Computed values

Formula, System, Functional, Remark, Result
α-cristobalite SiO2(101) at a hydroxyl coverage of 4.9 nm⁻² (one OH per silanol Si), "reaction O-SiH3* + OH → O-SiH2* + H2O (hydrogen abstraction by a radical; following O-H* + SiH3(NiPr2) → O-SiH3* + HNiPr2; the grafted Si is bonded to one O of the surface), 1.63 nm² supercell", HSE06-D3(BJ)//r2SCAN+rVV10, -, "theoretical electronic gap of the thin slab model with its surface states prior to the reaction step 7.51 eV; position of the slab's highest filled level on the vacuum scale prior to the reaction step -8.85 eV; lowest unoccupied eigenvalue of the slab prior to the step (E_vac = 0) -1.34 eV; theoretical thin-slab E_g including surface states after reaction and desorption of any gaseous byproduct 3.11 eV; energy of the slab's highest occupied state with respect to vacuum after reaction and desorption of any gaseous byproduct -5.93 eV; lowest unoccupied orbital energy of the slab on the vacuum scale after the step, once any gaseous product has left -2.82 eV"
bare β-Si3N4(0001), "etch step *Si + *NH2 + HBr(g) → *Si-Br + NH3(g) (HBr turning NH2 into NH3; once the site has reacted with 2 HBr), 1.50 nm² cell", r2SCAN+rVV10, "the surface is metastable, as it has a lower form", "theoretical thin-slab bandgap (before the etch step, surface states included) 2.59 eV; theoretical E_gap (thin slab, incl. surface states, TS) 1.54 eV"
Si(100)(2×1) with two Br atoms per dimer (one on each Si), "etch step (*Si)2(*SiBr)SiBr + Cl2(g) → (*Si)2SiBrCl + *SiBrCl (Cl2 breaking the Si-Si dimer bond), 1.18 nm² surface cell", r2SCAN+rVV10, "its k-points omit Γ, so the gap may be too wide", "theoretical thin-slab bandgap (before the etch step, surface states included) 1.48 eV; theoretical band gap of the thin slab with adsorbed products, including surface states 1.46 eV"